Crystal & Symmetry & Case & Functional & Remark & Specific surface energy [J m⁻²] \\
\hline
InGaAl3P5 & Imm2 & (100) surface, 7.8 Å film & optPBE-vdW & doubtful: it includes the strain energy of another functional's geometry & 0.94 \\
hafnium rhodium arsenide HfRhAs & P$\bar{6}$2m & (10$\bar{1}$0)-oriented surface, thickness t = 11.4 Å & HSE06 & doubtful: it includes the strain energy of another functional's geometry & 2.10 \\
calcium platinum phosphide CaPtP & P$\bar{6}$m2 & (11$\bar{2}$0)-oriented surface, thickness t = 10.0 Å & r²SCAN+D3(BJ)+SOC & doubtful: it includes the strain energy of another functional's geometry & 1.50 \\
indium aluminum antimonide InAl$_{2}$Sb$_{3}$ & C2 & (100)-oriented surface, thickness t = 13.3 Å & PBEsol+D3 & doubtful: it includes the strain energy of another functional's geometry & 0.69 \\
intermetallic Ti$_{3}$TaMn$_{2}$(110) surface & P4/mmm & thickness t = 8.4 Å & PBEsol & - & 2.50 \\
vanadium carbide V$_{3}$C & Cmcm & (010)-oriented surface, thickness t = 12.6 Å & HISS & doubtful: it includes the strain energy of another functional's geometry & 3.19 \\
barium zinc aluminum germanide BaZn$_{2}$AlGe & I4mm & (100)-oriented surface, thickness t = 11.1 Å & PBEsol & - & 0.87 \\
intermetallic TiPd$_{2}$(001) surface & I4/mmm & thickness t = 12.9 Å & r²SCAN+SOC & - & 1.80 \\
Ca3Mg3In2 & P-62m & (10-10) surface, 20.8 Å film & r²SCAN & - & 0.85 \\
zirconium nitride Zr$_{4}$N & Cmce & (110)-oriented surface, thickness t = 11.1 Å & r²SCAN & - & 2.34 \\
aluminum niobate(010) surface & C2/c & thickness t = 5.0 Å & r²SCAN & - & 1.62 \\
MgLaAu₄Zn₂(10-10) surface & No. 166 & film 5.1 angstroms in thickness & r²SCAN+SOC & doubtful: it includes the strain energy of another functional's geometry & 0.94 \\
BeAg₂SnTe₄(100) surface & No. 121 & film 6.1 angstroms in thickness & PBEsol & - & 0.45 \\
hafnium tungsten silicide Hf$_{2}$WSi$_{2}$ & P4/mbm & (101)-oriented surface, thickness t = 13.0 Å & PBEsol & - & 2.74 \\
nickel hafnium arsenide NiHfAs$_{2}$ & Pnma & (001)-oriented surface, thickness t = 6.5 Å & HSE06 & doubtful: it includes the strain energy of another functional's geometry & 1.24 \\
lanthanum copper silicide La$_{2}$CuSi & R3m & (11$\bar{2}$0)-oriented surface, thickness t = 4.2 Å & PBEsol & - & 1.07 \\